According to DFT (r2SCAN), Ag2ZrF6 (C2/c, #15) has an effective mass of electrons of 0.60 m0.
According to r2SCAN+rVV10, In4Te3Se (Pmn21) has an effective mass of electrons of 0.29 m0.
At the r2SCAN+rVV10 level, CsMnNpS3 (P21/m, #11) shows an effective mass of electrons of 1.80 m0.
According to r2SCAN+U, V4O3F9 (P1) has an effective mass of electrons of 6.80 m0.
At the DFT (r2SCAN) level, KHoCr2O8 (P-3m1, #164) shows an effective mass of electrons of 2.50 m0.
At the r2SCAN+U level, 12R-Cs2NaCrF6 shows an effective mass of electrons of 14.00 m0.
According to r2SCAN+rVV10, CsAuThSe3 (Cmcm, #63) has an effective mass of electrons of 1.10 m0.
According to r2SCAN+rVV10, Rb3CrNp2S6 (C2/m) has an effective mass of electrons of 4.30 m0.
At the r2SCAN+rVV10 level, Ca5GaCl5 (C2/m, #12) shows an effective mass of electrons of 0.52 m0.
At the r2SCAN+rVV10 level, Cs3K3CdCl8 (R-3m) shows an effective mass of electrons of 0.55 m0.
According to DFT (r2SCAN), La(SeO3)F (P21/m, #11) has an effective mass of electrons of 2.90 m0.
At the r2SCAN+rVV10 level, Cs2Pd3USe6 (Fmmm) shows an effective mass of electrons of 1.40 m0.
At the r2SCAN+rVV10 level, UBr3Cl (C2/m, #12) shows an effective mass of electrons of 3.80 m0.
At the r2SCAN+rVV10 level, BaLaAuTe2Se (Cmcm, #63) shows an effective mass of electrons of 0.63 m0.
According to r2SCAN+rVV10, C3H8BrNPd (P21/c, #14) has an effective mass of electrons of 1.30 m0.
At the r2SCAN+rVV10 level, NaYSn2Br8 (P2/m, #10) shows an effective mass of electrons of 0.67 m0.